Within RPBE//rev-vdW-DF2, the splitting of adsorbed SiI₂ into adsorbed SiI and one iodine adatom on Si-terminated NbSi₂(10-12) with silicon predeposited at an areal density of 15.6 atoms/nm² (1.53 nm² cell) (remark: the surface itself rearranges; the layer rearranges into a lower form than its reference; an adsorbed state may be short-lived; the layer has a lower arrangement that the search missed; the layer is metastable) is found to have an activation barrier relative to the adsorbed reactant of 0.07 eV and an E_TS − E(separately adsorbed products) of 0.62 eV.